First-principles data

- hafnium titanium zirconium oxide Hf$_{2}$TiZrO$_{8}$ [P-42m]: SevenNet-l3i5 (machine-learned potential) (remark: doubtful: the cell and its end members may not have kept one structure) mixing enthalpy with respect to P-42m Hf$_{3}$ZrO$_{8}$ and P-42m Ti$_{3}$ZrO$_{8}$ -28.59 meV/atom